Calculated properties

| crystal | space group | case | method | remark | result | expt. |
|---|---|---|---|---|---|---|
| EuGa2Te4 | No. 66 | - | PBE+U | - | E_f -1.0 eV atom⁻¹ | - |
| wurtzite ZnSe | No. 186 | +0.75% biaxial strain in the (0001) plane | HSE06@PBE | - | calculated direct band gap 2.390 eV | unstrained ZnSe (wurtzite, P63mc): band gap 2.8 eV (0 K, direct) |
| Y3BiO4Se2 | Amm2 | +1% biaxial strain in the (010) plane | PBEsol | - | strain-induced change in total energy 1.704 meV atom⁻¹; average in-plane stress (tensile positive) 1.704 GPa | - |
| VSi | Amm2 | - | PET-OMat-S (machine-learned potential) | - | volume per atom 13 Å³/atom | - |
| ordered GeS0.5Se0.5 | No. 25 | - | LDA | without LO-TO splitting | highest Γ-point phonon frequency 207 cm⁻¹ | - |
| LuYGa2O6 | No. 123 | - | PBE | - | E_f -2.3 eV atom⁻¹ | - |
| CoAl6 | I4/mmm | - | PBE | - | E_f -0.2 eV atom⁻¹ | - |
| Cd2ZnTe3 | No. 156 | - | PBE | - | bulk modulus K 38 GPa | - |
| CdSnO3 | Cm | - | mBJ | - | m_e* 0.27 m_e | - |
| Hf2ZrGeO8 | No. 111 | - | PBE | - | ρ_calc 8.247 g cm⁻³; average nearest-neighbor distance 1.971 Å; a-axis lattice constant 5.071 Å; unit-cell parameter c 5.081 Å; average Ge-site bond length (4 nearest neighbors) 1.806 Å | - |
| Cu2NCl | C2 | - | PBE | - | calculated energy band gap 0.0 eV | - |
| LuSi2TaO8 | I-4 | +2.4% biaxial strain in the (001) plane | PBE | doubtful | directional harmonic mean hole mass ⟨1/m_h*⟩⁻¹ 1.545 m_e | - |
| ordered Al0.25In0.75N | No. 215 | - | PBEsol | - | calculated direct band gap 0.469 eV | - |
| ordered W0.25Mo0.75N | No. 164 | +3% biaxial strain in the (0001) plane | PBE | - | (0001) out-of-plane strain -1.667 % | - |
| InTe | - | freestanding sheet | PBE | - | calculated energy band gap 1.4 eV | - |
| HfZr2GeO8 | Amm2 | at 6 GPa | PET-OMat-S+D3(BJ) (machine-learned potential) | - | volume per atom 11 Å³/atom | - |
| demicheleite-(Br) (BiSBr) | - | +1% biaxial strain in the (010) plane | r²SCAN+D4 | doubtful | directional harmonic mean hole mass ⟨1/m_h*⟩⁻¹ 1.226 m_e | - |
| cubic PbZrO3 | Pm-3m | started as Pmmm | HSE06@PBE | - | calculated energy band gap 3.5 eV | - |
| SbGaSe2Te | No. 160 | - | r²SCAN+rVV10 | doubtful: it includes the strain energy of another functional's geometry | E_f -0.3 eV atom⁻¹ | - |
| CdI2-type HfSe2 | - | - | SevenNet-l3i5+D3(BJ) (machine-learned potential) | - | polycrystalline shear modulus in the Voigt-Reuss-Hill approximation 22.10 GPa; E_VRH 55.70 GPa; stiffness matrix element C11 100.3 GPa; stiffness matrix element C12 29.96 GPa; stiffness matrix element C13 16.18 GPa; stiffness matrix element C33 49.15 GPa | - |
| SnGe2N4 | Pm | -0.75% uniaxial strain along [100] | MACE-MPA-0 (machine-learned potential) | - | volume per atom 14 Å³/atom | - |
| RbN2 | No. 139 | +0.75% biaxial strain in the (100) plane | r2SCAN | - | volume per atom 22 Å³/atom | - |
| FeNi3B4 | No. 6 | - | r2SCAN | doubtful: it includes the strain energy of another functional's geometry | E_f -0.3 eV atom⁻¹ | - |
| ordered K0.5Na0.5Pt2Se1.5S1.5 | No. 8 | -0.8% biaxial strain in the (001) plane | PBE | - | maximum first-shell Na–neighbour separation r_max 3.143 Å; (001) out-of-plane strain 0.834 % | - |
| MnFeCo2 | No. 123 | - | PET-OMat-S (machine-learned potential) | - | bulk modulus K 159 GPa | - |
| La2ZrTiO7 | Cmc21 | +1% uniaxial strain along [100] | PBEsol | - | maximum first-shell Ti–neighbour separation r_max 2.075 Å; avg. transverse strain ε_T -0.246 % | - |
| Au3Cu3Sn5In | No. 156 | - | r2SCAN | - | electronic density of states near the Fermi level (within about 0.4 eV) 0.322 states/eV per atom | - |
| WSiC2 | P3m1 | +1.5% biaxial strain in the (0001) plane | PBEsol | - | (0001) out-of-plane strain -0.756 % | - |
| NaCl-type CdSe | - | - | PBE | without LO-TO splitting | highest Γ-point phonon frequency 82 cm⁻¹ | CdSe (wurtzite, P63mc): zone-centre TO phonon 174.8 cm⁻¹ (single crystal, 300 K, 785 nm excitation, Raman scattering) |
| ordered CsCuBr1.5Cl1.5 | No. 42 | - | PET-OMAD-S (machine-learned potential) | - | volume per atom 28 Å³/atom | - |
| IrNi2Cu | No. 63 | - | MACE-MPA-0 (machine-learned potential) | - | volume per atom 12 Å³/atom | - |
| BeZn3O4 | No. 121 | - | AM05 | - | calculated energy band gap 1.6 eV | - |